{"formula": "amorphous Al2O3 with 7.2 F per nm², with adsorbed N2", "case": "associative (non-dissociative) adsorption at 0.90 nm⁻²", "xc": "RPBE-D3//r2SCAN+rVV10", "remark": "not checked against measurements; one small patch, and a learned potential made the glass; the surface is metastable, as it has a lower form", "E_ad (negative values indicate attraction to the surface) [eV]": -0.29}